First-principles data

LDA on r²SCAN+rVV10 geometries gives an (010)-oriented 180° domain boundary in polar orthorhombic Hf₀.₅Zr₀.₅O₂, space group Pca2_1 (with the tetragonal pattern kept and the polar layers in register, cations ordered in planes that alternate along c, at -1% biaxial strain across the polar axis) (remark: not checked against measurements; may be far too low, as this method favours a form midway through the step) a domain-wall migration barrier for a one-step shift of the whole wall, with O staying in its cation tetrahedron of 8.6 mJ/m².